First-principles data

r²SCAN gives a Zn atom (bonded to 4 O; 3.50 Å from the defect) at an O vacancy holding one H (charge -1; as H on metal; the missing O was bonded to 3 Ga; nearest metals Ga at 1.9 Å, Ga at 2.4 Å, Ga at 2.5 Å, Ga at 2.7 Å and Zn at 3.4 Å) in InGaZnO₄ (amorphous, quench rate = 3 K/ps) (remark: such values missed their lab check; a learned potential made the glass; it may ionize in a larger cell; metals trap two of the electrons, and in HSE06 such forms are almost never as stable as charge +1) a quadrupole coupling C_Q of ⁶⁷Zn of 29.6 MHz and a field-gradient asymmetry η of 0.70.

RPBE on rescaled r2SCAN geometries predicts that a free-standing (110) nanofilm (thickness 1.13 nm) of aluminum (Al) (Fm3̄m) ([11̄0] transport, 8 ML slab, 300 K) (remark: not checked against measurements) has a ballistic conductance per width (Fermi level shifted by -0.2 eV) of 20.8 G₀/nm, a ballistic conductance per width (Fermi level shifted by -0.1 eV) of 21.3 G₀/nm, a ballistic conductance per width (Fermi level shifted by +0.1 eV) of 20.1 G₀/nm and a ballistic conductance per width (Fermi level shifted by +0.2 eV) of 19.4 G₀/nm.

RPBE//rev-vdW-DF2 predicts that SiN_ads → N_ads + Si_ads on the (111) surface of rhodium has an activation barrier from the adsorbed reactant of 0.29 eV.

HSE gives a-In-Ga-O (In:Ga = 1:5) containing an H_i defect (180-atom model no. 2, EF = E_CBM, chemical potential from ½H₂) (remark: a learned potential made the glass; not checked against measurements) a formation energy at the most stable site (charge +1) of -0.46 eV and a formation energy at the most stable site (charge -1, counting only the hydride at -1) of 0.38 eV.

r²SCAN gives substitutional Ta on the Ru site at the Σ5(310)[001] symmetric tilt grain boundary of CsCl-type RuAl (segregant areal density 1.18 nm^-2) a shortest Ta-Ru distance of 2.49 Å, a shortest Ta-Al distance of 2.63 Å and an expansion normal to the boundary, relative to the clean one of 0.06 Å.

LAK on r2SCAN geometries gives an O atom (bonded to 1 In and 3 Ga; 2.93 Å from the defect) at an O vacancy holding one H (charge -1; as H on metal; the missing O was bonded to 1 In and 2 Ga; nearest metals In at 1.5 Å, Ga at 1.7 Å, Ga at 2.7 Å, Ga at 3.5 Å and In at 3.7 Å) in amorphous ternary oxide containing indium and gallium in a mole ratio of 1 to 1 (remark: such values missed their lab check; a learned potential made the glass; metals trap two of the electrons, and in HSE06 such forms are almost never as stable as charge +1) a quadrupole coupling C_Q of ¹⁷O of 2.21 MHz.

DFT-LDA gives perovskite LaLuO3 ((001) film at -2% biaxial strain, space group P21/m) (remark: not checked against measurements; 4f levels left out) a calculated band gap of 4.45 eV.

PBEsol ΔSCF on r2SCAN+rVV10 geometries predicts that a C atom (bonded to O and Co) of intact adsorbed CoCp(CO)2 on clean TiN(100) slab (adsorbed at an areal density of 0.86/nm²) (remark: its lab check passed, but had no case like this; partly dissociated, with a bond stretched by over 18%) has a core-level C 1s binding energy (from the Fermi level, calibrated to one measured line) of 286.13 eV.